DFT-r2SCAN run on Cs2MoF6 (P-3m1), barium atom occupying a cesium lattice site (Ba_Cs), 1 in 6 finished: energy of substitution = -2.39 eV